Computed values

formula, space group, system, theory, remark, E_surf [J m-2]
(110)-oriented C4 Nb1 Ta2 Ti1 surface, P4mm, 6.6 Å thick film, PET-OMAD-S (machine-learned potential), -, 1.73
GaAl2PSb2, Cm, "(010) surface, 6.3 Å film", PBEsol, -, 0.70
(101)-oriented Mo4 Nb5 W1 surface, P4/mmm, 12.5 Å thick film, PET-OMAD-S (machine-learned potential), -, 3.17
(110)-oriented C2 Cr1 Nb2 W1 surface, P4mm, 8.9 Å thick film, PET-OMat-S (machine-learned potential), -, 1.94
(100)-oriented Gd1 Ge1 Sc1 surface, I4/mmm, 8.4 Å thick film, PBEsol, -, 1.35
(010)-oriented Ge1 Ni3 Pd2 Si3 surface, Amm2, 10.7 Å thick film, r²SCAN, doubtful: it includes the strain energy of another functional's geometry, 1.41
(110)-oriented Ca1 Ga5 Sc4 surface, P4/mmm, 9.5 Å thick film, PET-OMAD-S (machine-learned potential), -, 1.08
(010)-oriented Pd1 Ta4 surface, Fmmm, 4.5 Å thick film, EAM (force field), -, 1.82
(110)-oriented Ag1 Sc4 Zn1 surface, P4/mmm, 4.6 Å thick film, LDA, doubtful: it includes the strain energy of another functional's geometry, 1.22
TaTcIrAl, F-43m, "(110) surface, 13.1 Å film", r2SCAN+SOC, doubtful: it includes the strain energy of another functional's geometry, 2.90
(10-10)-oriented Ag1 In1 Pd2 Sc4 surface, R-3m, 4.1 Å thick film, r2SCAN+rVV10, doubtful: it includes the strain energy of another functional's geometry, 1.51
(100)-oriented Mg1 Pd2 Pt5 surface, I4/mmm, 3.9 Å thick film, PBEsol, -, 2.13
(010)-oriented Rb1 Sb1 surface, P21/c, 7.2 Å thick film, r²SCAN, -, 0.29
(010)-oriented Mo2 Ta1 W1 surface, Immm, 6.7 Å thick film, HSE06, doubtful: it includes the strain energy of another functional's geometry, 3.44
(10-11)-oriented Nb6 Ru7 surface, R-3m, 4.4 Å thick film, HSE06, doubtful: it includes the strain energy of another functional's geometry, 2.61
(110)-oriented Al2 Au8 Mg1 surface, C2/m, 7.7 Å thick film, r²SCAN, doubtful: it includes the strain energy of another functional's geometry, 0.98
(001)-oriented Ca3 Ga1 In1 surface, Cmcm, 5.3 Å thick film, r²SCAN, -, 0.64
(100)-oriented Co1 Ir1 surface, Pnma, 9.1 Å thick film, r2SCAN+rVV10, doubtful: it includes the strain energy of another functional's geometry, 2.85
(110)-oriented Ga1 In1 La1 Y1 surface, P4mm, 5.2 Å thick film, LDA, doubtful: it includes the strain energy of another functional's geometry, 1.10
TlCdInBr6, P312, "(11-20) surface, 14.0 Å film", PET-OMAD-S (machine-learned potential), -, 0.13
SrLaIr2Ga2, P-3m1, "(11-20) surface, 6.4 Å film", r²SCAN, -, 1.21
(001)-oriented pyrite cobalt disulphide surface, -, 5.4 Å thick film, CHGNet 0.3.0 (machine-learned potential), -, 0.47
(11-20)-oriented C1 Sb1 Ti2 surface, R-3m, 8.0 Å thick film, r2SCAN+rVV10, -, 1.95
LaYNiCu, Amm2, "(010) surface, 5.6 Å film", PBEsol, -, 1.25